DFT-HSE06 gives ordered Mg0.25Cd0.75S0.75Se0.25 (space group P1) a unit cell dimension a of 4.169 Å, a unit-cell edge length b of 7.207 Å and a unit cell dimension c of 7.232 Å.
HSEsol gives La2Pd3Ge5 (space group C2/c) an electronic DOS in a window of about ±0.4 eV centered on the Fermi energy of 0.279 states/eV per atom.
DFT-PBEsol gives a neutral C-on-S antisite (C_S) (next to 6 Ti) in ordered Zr0.5Ti1.5CS (space group P3m1) (32-atom cell, from the pure elements) (remark: doubtful) a ΔEf of 3.53 eV.
DFT-HSE06 gives a slab model of the (100) surface of YAl3O6 (about 10 Å thick (on the ordered crystal's own axes), with Lu for the outermost Al) an ionisation energy of 2.55 eV.
DFT-r2SCAN gives a neutral Zr vacancy (16-fold site) in Zr4ZnO2 (space group P21/m) (28-atom cell) an electronic DOS in a window of about ±0.4 eV centered on the Fermi energy of 0.444 states/eV per atom.
BEEF-vdW predicts that ordered RhPSe0.75S0.25 (space group R3) has a strong-absorption onset (α = 10 μm⁻¹) of 1.575 eV, an optical reflectivity at a wavelength of 589 nm of 54.04 %, an index of refraction n for 589 nm light of 5.402, a k (589 nm) of 2.454, an index of refraction n for 193 nm light of 1.190 and a k (193 nm) of 1.878.
AM05 predicts that B at the O position (B_O) in MgZr3O (space group Pm-3m) (1 in 8) (remark: doubtful: it includes the strain energy of another functional's geometry) has a substitution energy of 4.02 eV.
PET-OMat-S (machine-learned potential) predicts that Fe at the Ir position (Fe_Ir) in Zr3IrRhAuZn3 (space group P3) (1 in 6) has a substitution energy of 1.55 eV.
DFT-HSE06 predicts that the (1 0 0) surface of NbIr (space group Pmma) (13.7 Å film) has a computed Eg of 0.00 eV. When bulk NbIr (phase not stated) is measured, the band gap is 0 eV (a metal, no gap).
DFT-HSE06 gives a (001) film of Cr2TeO6 (about 9 Å thick, with S for the outermost O) an electron affinity χ of 6.04 eV.
HLE17 gives the (1 1 0) surface of ordered In0.5Al0.5S (space group C2/m) (15.2 Å film) an ionisation energy of 6.40 eV.
DFT (LDA) gives Nb at the Ta position (Nb_Ta) in Ta4AlGe (space group P4/mcc) (1 in 16) (remark: doubtful: it includes the strain energy of another functional's geometry) a substitution energy of -0.08 eV.
DFT-HSE06 gives the (11-20) surface of Cs2PtF6 (space group P-3m1) (9.3 Å film) an ionisation energy of 7.61 eV.
r2SCAN+D3(BJ)+SOC predicts that a neutral Rh-on-Ir antisite in Nb2IrRh (space group P4/mmm) (32-atom cell, from the pure elements) (remark: doubtful: it includes the strain energy of another functional's geometry) has a ΔEf of 0.29 eV.
DFT-PBEsol gives the (1 1 0) surface of Ga2AlN3 (space group C222_1) (4.2 Å film) (remark: doubtful) an E_vac − EF of 5.62 eV.
DFT-PBEsol predicts that a neutral missing O atom (v_O) (next to 1 Fe) in YFe2O4 (space group C2/m) (28-atom cell, from the pure elements) (remark: doubtful: a label or description may not fit the structure that was computed) has a ΔEf of 3.33 eV.